[r2SCAN+rVV10] AlNaO4Si [Pc, #7], no spin: ΔHf = -2.96 eV/atom; vs measured: AlNaO4Si (nepheline, P63): formation enthalpy = -497 kcal/mol, or -3.079 eV/atom (298 K)